First-principles data

* Mg₅Zn(110) (P4/mmm), slab thickness = 11.2 Å: DFT (PBEsol) surface energy per unit area 0.81 J m-2
* Pt₂NiCu₅(112̄0) (R3m), slab thickness = 6.6 Å: DFT (PBEsol) surface energy per unit area 2.09 J m-2